{"compound": "amorphous Al2O3", "system": "interstitial Ag, mean over sites", "method": "HSE", "remark": "this method failed its lab check; a learned potential made the glass", "Hubbard correlation energy U_eff of the center with charge +1 [eV]": 4.01, "Hubbard correlation energy U_eff of the center with charge 0 [eV]": -0.28}
{"compound": "a-Zr18.18Al18.18O63.64 (at.%)", "system": "Mn(Zr), mean over sites", "method": "HSE", "remark": "this method failed its lab check; a learned potential made the glass", "Hubbard correlation energy U_eff of the center with charge -1 [eV]": 1.47}